GGA-PBEsol gives TiPdAg2 (space group Pmmn) an elastic Debye temperature θ_D of 303.4 K. DFT-LDA gives TiRhPtAl (space group I-4m2) (cell parameters taken from TiCoPtAl) a mean Fermi velocity ⟨v_F⟩ of 2.942 10⁵ m/s. DFT-LDA predicts that Ru2Al3 (space group I4/mmm) has a density of states N(E) averaged over approximately E_F ± 0.2 eV of 0.280 states/eV per atom. HSE06 hybrid DFT predicts that InMg (space group P4/mmm) (remark: without LO-TO splitting) has a highest optical phonon frequency at Γ of 197 cm-1. Measurements on unstrained Sb2S3 (Pnma) find a smallest direct gap of 1.72 eV (single crystal, optical absorption). PBEsol0 gives stibnite antimony trisulfide (-1% [001] uniaxial strain) a theoretical E_g^dir of 2.711 eV. HSE06 hybrid DFT predicts that Cu2TlAlSe4 (space group I-4) has a harmonic mean of the directional hole effective masses of 0.232 mₑ. HSE06 hybrid DFT predicts that LaIr2B2N (space group Fmmm) has a theoretical band gap E_g of 0.0 eV. r²SCAN+D3(BJ) gives YZnSbS (space group R-3m) an electron effective mass m* of 0.11 mₑ. GGA-PBEsol gives ScSb3Ga4O12 (space group P2) (remark: doubtful: the cell and its end members may not have kept one structure) a mixing energy relative to ScGaO3 and SbGaO3 in the Pcca structure of 14.63 meV atom⁻¹. vdW-DF-cx predicts that CaMgY4O8 (space group Amm2) (remark: doubtful: it includes the strain energy of another functional's geometry) has a mixing energy relative to CaY2O4 and MgY2O4 in the Cmcm structure of 2.443 meV atom⁻¹. GGA-PBEsol predicts that ordered CdS0.625Te0.375 (space group P3m1) (remark: doubtful) has a c-axis phonon thermal conductivity κ_ph at T = 300 K of 1.839 W m⁻¹ K⁻¹. DFT-LDA gives W2CSe2 (space group R-3m) a density of states N(E) averaged over approximately E_F ± 0.2 eV of 0.390 states/eV per atom.